Computed values

Q: What does DFT (LDA) give for MgTiIrGa (F-43m)?
A: The cell volume per atom is 14.4 A^3/atom.

Q: What does SCAN+rVV10 give for CInNiRh₂ (P4/mmm) (in the MgRh₂NiC lattice)?
A: The density of states within about 0.2 eV of the Fermi energy is 0.617 states/eV per atom and the highest spin moment of any atom is 0.000 μ_B.

Q: What does DFT-r2SCAN give for B₃CPd₈ (P422)?
A: The cell volume per atom is 11.8 A^3/atom.

Task: estimate the GLLB-SC result for BeZnS2 (Cm).
Answer: electron effective mass 0.43 mₑ

Q: What does DD-PBE0+SOC give for As₂BeK₄ (R3̄m)?
A: The calculated band gap E_g is 2.07 eV.

Task: estimate the SevenNet-0 (machine-learned potential) result for InN₄Sc₂Y (Pmm2) ((010) biaxial strain, ε = -1%).
Answer: strain-induced change in total energy 2.556 meV per atom and average in-plane normal stress (+ tensile, − compressive) -3.273 GPa

Task: estimate the DFT-PBEsol result for GaMgRu (Cmcm).
Answer: lowest zone-center optical phonon frequency (negative if imaginary) 63.75 1/cm, electron-phonon coupling strength λ 0.362 and conduction-electron mean free path at 300 K 5.717 nm

Q: What does DFT-HSE06 give for Mo₂W (Fd3̄m) (remark: without LO-TO splitting)?
A: The ω_max(Γ) is 393 1/cm.